MnFe4Ga (P-1), (1-11) surface; r2SCAN; work function Φ: 4.06 eV